First-principles data

ThBa3Se7 (Imm2, no. 44) / r2SCAN+rVV10 / specific heat at constant volume at 298 K: 0.223 J/(g K)
Ca3GeO4Cl2 (Pnma, no. 62) / DFT (r2SCAN) / specific heat at constant volume at 298 K: 0.628 J/(g K)
tellurium dioxide (P-1, no. 2) / r2SCAN+rVV10 / specific heat at constant volume at 298 K: 0.370 J/(g K)
GdCuS2 (P21/c) / DFT (r2SCAN) / specific heat at constant volume at 298 K: 0.326 J/(g K)
Na4OBr2 (I4/mmm) / DFT (r2SCAN) / specific heat at constant volume at 298 K: 0.606 J/(g K)
Sc2Ba3F12 (P4/mbm, no. 127) / DFT (r2SCAN) / specific heat at constant volume at 298 K: 0.507 J/(g K)
CaSrO2 (P4/mmm, no. 123) / DFT (r2SCAN) / specific heat at constant volume at 298 K: 0.548 J/(g K)
holmium hydride oxide (F-43m, no. 216) / DFT (r2SCAN) / specific heat at constant volume at 298 K: 0.252 J/(g K)
strontium pyrovanadate (C2/m, no. 12) / DFT (r2SCAN) / specific heat at constant volume at 298 K: 0.533 J/(g K)
InZnLaS3 (Pnma, no. 62) / DFT (r2SCAN) / specific heat at constant volume at 298 K: 0.341 J/(g K)
BaGeAs2O8 (C2/m, no. 12) / DFT (r2SCAN) / specific heat at constant volume at 298 K: 0.441 J/(g K)
NiGeO3 (R-3) / r2SCAN+U / specific heat at constant volume at 298 K: 0.502 J/(g K)